TiN(111) ending in a complete oxygen layer at the would-be nitrogen sites, with every third O atom bonded to H, reaction O-H* + Mo(cht)(CO)3 → O-Mo(CO)3(cht·H)* (Mo(cht)(CO)3 = tricarbonyl(cycloheptatriene)molybdenum), in-plane cell area 0.93 nm², pressure of the gas 10 Pa | transition-state theory on rev-vdW-DF2//r2SCAN+rVV10 (remark: this method missed its lab check on sticking probabilities; a higher saddle may lie on the way; a lower path may exist; a structure isn't fully relaxed; crowded by its periodic images; with estimated vibrations) | log10 of the backward rate constant (s⁻¹) at 250 °C 3.7
W(110) (clean surface), reaction Hf(MeCp)2Me(OMe) → Hf(MeCp)2(OMe)* + Me* (Hf(MeCp)2Me(OMe) = methoxo(methyl)bis(methylcyclopentadienyl)hafnium) at a full inhibitor layer of trimethoxy(propyl)silane (bound by Si(nPr)(OMe)3 → SiC5H13O2* + CH2O* + ½ H2; 2.0 per nm²), less one molecule per cell,, in-plane cell area 1.48 nm², pressure of the gas 10 Pa | transition-state theory on r2SCAN+rVV10 (remark: not checked against measurements; from a constrained structure, not a true saddle; other bonds change too; the reference layer relaxed to a lower form; with estimated vibrations) | log10 of the backward rate constant (s⁻¹) at 250 °C 10.3
Ru(0001) (clean surface), reaction [C2H3O2]* + HfCl4 → Cl* + [C2H3O2]HfCl3* at a full inhibitor layer of acetic acid (bound by AcOH → C2H3O2* + ½ H2; 7.6 per nm²), in-plane cell area 1.57 nm², pressure of the gas 10 Pa | transition-state theory on optB88-vdW//r2SCAN+rVV10 (remark: not checked against measurements; a chelated product may be lower; a product has no bond to the surface, and might desorb; with estimated vibrations) | log10 of the backward rate constant (s⁻¹) at 250 °C -5.9
amorphous HfO2 with 6.7 OH/nm², reaction O-H* + Hf(NMe2)4 → O-Hf(NMe2)3* + HNMe2 (Hf(NMe2)4 = tetrakis(dimethylamido)hafnium) at a full inhibitor layer of trichloro(propyl)silane (bound by Si(nPr)Cl3 + H* → SiC3H7Cl2* + HCl; 2.5 per nm²), in-plane cell area 1.19 nm², pressure of the gas 10 Pa | transition-state theory on ωB97M-V//r2SCAN+rVV10 (remark: not checked against measurements; a higher saddle may lie on the way; a surface atom is drawn up, over an unknown barrier; an unconfirmed saddle; one patch of a glass that a learned potential made; other bonds change too; with estimated vibrations) | log10 of the backward rate constant (s⁻¹) at 250 °C -3.2